First-principles data

a-HfO2 slab with 6.7 surface OH per nm², HfCl4 adsorbed on a full inhibitor layer of FC6H4NH2 (bound by FC6H4NH2 + OH* → C6H5NF* + H2O; 3.3 per nm²), surface cell area 1.19 nm²; transition-state theory on optB88-vdW//r2SCAN+rVV10 (remark: not checked against measurements; it binds more strongly between the inhibitors; one patch of a glass that a learned potential made; rates may be too high at low temperature; with estimated vibrations); Arrhenius Ea for molecular desorption at 250 °C: 0.81 eV; log10 of the molecular desorption rate constant in s⁻¹ at 150 °C: 8.6; log10 of the molecular desorption rate constant in s⁻¹ at 250 °C: 10.4; log10 of the molecular desorption rate constant in s⁻¹ at 350 °C: 11.7
TiN(100) (clean surface), reaction Mo(CO)6 → MoC6O6* (in which its C bonds to the surface's N), surface cell area 1.16 nm²; RPBE//r2SCAN+rVV10 (remark: r2SCAN+rVV10 missed its lab check on barriers); barrier height measured from the adsorbed state: 0.74 eV; ΔETS (vs. separated reactants): 1.55 eV
OCH3-functionalized α-cristobalite SiO2(101) (4.9 groups nm⁻²), reaction OMe* + HfCl4 → Cl* + HfCl3(OMe), surface cell area 1.63 nm², p = 10 Pa; transition-state theory on r2SCAN+rVV10 (remark: this method missed its lab check on sticking probabilities); log10 of the net turnover frequency in s⁻¹ at 150 °C, neglecting competing reactions: -6.6; log10 of the net turnover frequency in s⁻¹ at 250 °C, neglecting competing reactions: -5.7; log10 of the net turnover frequency in s⁻¹ at 350 °C, neglecting competing reactions: -5.1; log10 of the net turnover frequency in s⁻¹ at 450 °C, neglecting competing reactions: -4.6